- reaction Ru(chd)(CO)3* + O* → Ru(cyclo[CH2CHCHCHCHCH])(CO)3* + OH* on Ru(0001), chd: 1,3-cyclohexadiene: rev-vdW-DF2 (remark: this method puts whole depositions too far uphill) reaction energy with each species adsorbed separately 0.40 eV